Computed values

## NH2/NH-terminated amorphous Si3N4 (4.3 NH2/nm², 4.3 NH/nm²), reaction N-H* + HfCp(NMe2)3 → N-Hf(C5H5)(NMe2)2* + HNMe2 (HfCp(NMe2)3 = (cyclopentadienyl)tris(dimethylamido)hafnium) at a full inhibitor layer of 2,2,6,6-tetramethyl-3,5-heptanedione (enol) (bound by Hthd + NH2* → C11H19O2* + NH3; 1.7 per nm²), less one molecule per cell,, supercell area 1.16 nm², p_gas = 10 Pa
transition-state theory on rev-vdW-DF2//r2SCAN+rVV10 results
remark: not checked against measurements; its edge-sharing tetrahedra may be unusually reactive; one patch of a glass that a learned potential made; the reference layer relaxed to a lower form; the slab has a lower form; with estimated vibrations
log10 of the net rate per site in s⁻¹ at 150 °C, ignoring competing reactions: -8.4
log10 of the net rate per site in s⁻¹ at 250 °C, ignoring competing reactions: -7.8
log10 of the net rate per site in s⁻¹ at 350 °C, ignoring competing reactions: -7.3

## OH-terminated amorphous HfO2 (6.7 OH nm⁻²), reaction O-H* + MoCl5 → O-MoCl4* + HCl at a full inhibitor layer of acetic acid (bound by AcOH + OH* → C2H3O2* + H2O; 6.7 per nm²), less one molecule per cell,, supercell area 1.19 nm², p_gas = 10 Pa
transition-state theory on r2SCAN+rVV10 results
remark: not checked against measurements; a surface atom is drawn up, over an unknown barrier; from a constrained structure, not a true saddle; one patch of a glass that a learned potential made; other bonds change too; with estimated vibrations
log10 of the net rate per site in s⁻¹ at 250 °C, ignoring competing reactions: -16.3
log10 of the net rate per site in s⁻¹ at 400 °C, ignoring competing reactions: -13.1
log10 of the net rate per site in s⁻¹ at 550 °C, ignoring competing reactions: -11.0

## methylated amorphous SiO2 (a model of SiOCH), with 2.8 Si-CH3 and 1.4 OH per nm², reaction PhCOOH → C7H5O2* + H* (by O-H scission, opening one of the surface's Si-O bonds; PhCOOH = benzoic acid), 1.45 nm² cell, gas at 10 Pa
transition-state theory on HSE06-D3(BJ)//r2SCAN+rVV10 results
remark: r2SCAN+rVV10 missed its lab check on sticking probabilities; one patch of a glass that a learned potential made; the product can fall back, so it assumes a further step that takes 1 s; the slab may have a lower form; with estimated vibrations
log10 of the net rate per site in s⁻¹ at 150 °C, ignoring competing reactions: -14.5
log10 of the net rate per site in s⁻¹ at 250 °C, ignoring competing reactions: -14.5
log10 of the net rate per site in s⁻¹ at 350 °C, ignoring competing reactions: -14.5
log10 of the net rate per site in s⁻¹ at 450 °C, ignoring competing reactions: -14.5

## Cu (111), bare, reaction MoCl5 → MoCl4* + Cl* at a full inhibitor layer of acetic acid (bound by AcOH → C2H3O2* + ½ H2; 6.7 per nm²), less one molecule per cell,, supercell area 1.48 nm², p_gas = 10 Pa
transition-state theory on r2SCAN+rVV10 results
remark: not checked against measurements; from a constrained structure, not a true saddle; the adsorbed precursor is ionized, so this holds only at about one per cell; the inhibitors move aside, over an unknown barrier; the product can fall back, so it assumes a further step that takes 1 s; the top may be a constrained point on the way into the layer; with estimated vibrations
log10 of the net rate per site in s⁻¹ at 250 °C, ignoring competing reactions: 4.1
log10 of the net rate per site in s⁻¹ at 400 °C, ignoring competing reactions: 4.1
log10 of the net rate per site in s⁻¹ at 550 °C, ignoring competing reactions: 3.0

## bare W(110), reaction [C4H10O3P]H* + HfCp(NMe2)3 → [C4H10O3P]Hf(C5H5)(NMe2)2* + HNMe2 (HfCp(NMe2)3 = (cyclopentadienyl)tris(dimethylamido)hafnium) at a full inhibitor layer of butylphosphonic acid (bound by BuPO3H2 → PC4H10O3* + ½ H2; 5.4 per nm²), less one molecule per cell,, 1.48 nm² cell, gas at 10 Pa
transition-state theory on optB88-vdW//r2SCAN+rVV10 results
remark: not checked against measurements; a higher saddle may lie on the way; a product has no bond to the surface, and might desorb; an unconfirmed saddle; the reference layer relaxed to a lower form; the separated products may be too high; with estimated vibrations
log10 of the net rate per site in s⁻¹ at 150 °C, ignoring competing reactions: -13.1
log10 of the net rate per site in s⁻¹ at 250 °C, ignoring competing reactions: -12.0
log10 of the net rate per site in s⁻¹ at 350 °C, ignoring competing reactions: -11.2

## Ru (0001), bare, reaction Ru(tmm)(CO)3 → Ru(tmm)(CO)2* + CO* (Ru(tmm)(CO)3 = tricarbonyl(trimethylenemethane)ruthenium) at a full inhibitor layer of ethanol (bound by EtOH → C2H5O* + ½ H2; 5.7 per nm²), less one molecule per cell,, supercell area 1.57 nm², p_gas = 10 Pa
transition-state theory on rev-vdW-DF2//r2SCAN+rVV10 results
remark: not checked against measurements; from a constrained structure, not a true saddle; the inhibitors move aside, over an unknown barrier; the rate leaves out the wait in a deeper state, so may be far too fast; the top may be a constrained point on the way into the layer; with estimated vibrations
log10 of the net rate per site in s⁻¹ at 150 °C, ignoring competing reactions: -7.3
log10 of the net rate per site in s⁻¹ at 250 °C, ignoring competing reactions: -6.2
log10 of the net rate per site in s⁻¹ at 350 °C, ignoring competing reactions: -5.5

## OH-terminated amorphous Al2O3 (7.2 OH nm⁻²), reaction [C6H6N]* + GaMe3 → Me* + [C6H6N]GaMe2 (GaMe3 = trimethylgallium) at a full inhibitor layer of aniline (bound by aniline + OH* → C6H6N* + H2O; 4.5 per nm²), supercell area 1.11 nm², p_gas = 10 Pa
transition-state theory on ωB97M-V//r2SCAN+rVV10 results
remark: not checked against measurements; from a constrained structure, not a true saddle; one patch of a glass that a learned potential made; the slab has a lower form; with estimated vibrations
log10 of the net rate per site in s⁻¹ at 150 °C, ignoring competing reactions: -27.4
log10 of the net rate per site in s⁻¹ at 250 °C, ignoring competing reactions: -22.8
log10 of the net rate per site in s⁻¹ at 350 °C, ignoring competing reactions: -19.7

## clean (001) surface of C54-type TiSi2, reaction Mo(MeCp)(CO)2(NO) → Mo(MeCp)(CO)2* + NO* (Mo(MeCp)(CO)2(NO) = dicarbonyl(methylcyclopentadienyl)(nitrosyl)molybdenum), supercell area 1.57 nm², p_gas = 10 Pa
transition-state theory on r2SCAN+rVV10 results
remark: this method missed its lab check on sticking probabilities; from a constrained structure, not a true saddle; the adsorbed molecule has a nearly broken bond; the slab has a lower form; with estimated vibrations
log10 of the net rate per site in s⁻¹ at 150 °C, ignoring competing reactions: 4.2
log10 of the net rate per site in s⁻¹ at 250 °C, ignoring competing reactions: 4.2
log10 of the net rate per site in s⁻¹ at 350 °C, ignoring competing reactions: 4.1
log10 of the net rate per site in s⁻¹ at 450 °C, ignoring competing reactions: 4.1

## H-passivated Si(100)-2×1 with each dimer atom bonded to one H, reaction Si-H* + Si3H8 → Si-SiH2(SiH3)* + SiH4, supercell area 1.18 nm², p_gas = 10 Pa
transition-state theory on ωB97M-V//r2SCAN+rVV10 results
remark: r2SCAN+rVV10 missed its lab check on sticking probabilities; with estimated vibrations
log10 of the net rate per site in s⁻¹ at 150 °C, ignoring competing reactions: -24.8
log10 of the net rate per site in s⁻¹ at 250 °C, ignoring competing reactions: -20.3
log10 of the net rate per site in s⁻¹ at 350 °C, ignoring competing reactions: -17.1
log10 of the net rate per site in s⁻¹ at 450 °C, ignoring competing reactions: -14.9

## OH-terminated amorphous Ta2O5 (4.7 OH nm⁻²), reaction OH* + BuSH → SBu* + H2O (BuSH = butanethiol), supercell area 1.27 nm², p_gas = 10 Pa
transition-state theory on r2SCAN+rVV10 results
remark: this method missed its lab check on sticking probabilities; a lower path may exist; one patch of a glass that a learned potential made; the slab has a lower form
log10 of the net rate per site in s⁻¹ at 150 °C, ignoring competing reactions: -0.2
log10 of the net rate per site in s⁻¹ at 250 °C, ignoring competing reactions: -0.3
log10 of the net rate per site in s⁻¹ at 350 °C, ignoring competing reactions: -0.5
log10 of the net rate per site in s⁻¹ at 450 °C, ignoring competing reactions: -0.7

## bare Mo(110), reaction imidazole → C3H3N2* + H* (by C-H scission), 1.12 nm² cell, gas at 10 Pa
transition-state theory on optB88-vdW//r2SCAN+rVV10 results
remark: r2SCAN+rVV10 missed its lab check on sticking probabilities; an upper limit; no saddle was found
log10 of the net rate per site in s⁻¹ at 150 °C, ignoring competing reactions: 4.5
log10 of the net rate per site in s⁻¹ at 250 °C, ignoring competing reactions: 4.4
log10 of the net rate per site in s⁻¹ at 350 °C, ignoring competing reactions: 4.4
log10 of the net rate per site in s⁻¹ at 450 °C, ignoring competing reactions: 4.4

## a-WO3 surface (4.1 OH nm⁻²) representing the native oxide of tungsten, reaction O-H* + MoO2Cl2 → O-MoO2Cl* + HCl at a full inhibitor layer of acetic acid (bound by AcOH + OH* → C2H3O2* + H2O; 3.4 per nm²), less one molecule per cell,, supercell area 1.46 nm², p_gas = 10 Pa
transition-state theory on ωB97M-V//r2SCAN+rVV10 results
remark: not checked against measurements; a structure isn't fully relaxed; one patch of a glass that a learned potential made; with estimated vibrations
log10 of the net rate per site in s⁻¹ at 250 °C, ignoring competing reactions: -1.0
log10 of the net rate per site in s⁻¹ at 400 °C, ignoring competing reactions: -0.9
log10 of the net rate per site in s⁻¹ at 550 °C, ignoring competing reactions: -0.8